Computed values

r2SCAN+rVV10 predicts that a surface F atom (bonded to Hf; 0.5 Å below the adsorbate-free surface's top heavy atom) beside intact adsorbed BF3 on F-terminated m-HfO₂(1̄11) (18.3 F nm⁻²) (coverage 0.76 per nm²) (remark: the surface is metastable, as it has a lower form; a bond of the surface opens) has a bond length F-Hf of 1.91 Å. r2SCAN+rVV10 gives a surface F atom (bonded to Hf of the adsorbate; accepting an H bond from N; 0.8 Å above the adsorbate-free surface's top heavy atom) beside reacted HfCl4 (turned into Cl4FHf (with F from the slab, on F and Ga)) on GaN(10-10), with one F on each top Ga and one H on each top N (coverage 1.01 per nm²) (remark: other products may be lower) a bond length F-Hf (to the adsorbate) of 1.95 Å and a hydrogen-bond length from H to its acceptor (accepted from N) of 2.17 Å.